Zr2PdGe2 (space group P4/mbm), (100) surface, 6.6 Å film; HSE06; calculated E_gap 0.00 eV
Sc4TeSe3Cl4 (space group Fmm2, orthorhombic); LDA (remark: doubtful: it includes the strain energy of another functional's geometry); alloy formation enthalpy from the Pmmn parent compounds ScSeCl and ScTeCl 10.61 meV/atom
MgNi5 (space group Cmmm), (010) surface, 10.7 Å film; WC; total magnetic moment per atom 0.42 μB/atom
Fe2Ga2S5 (space group P-3m1, trigonal), sheet, thickness of 2 layers; v2-sregTM (remark: not the ground state); electron affinity χ 4.32 eV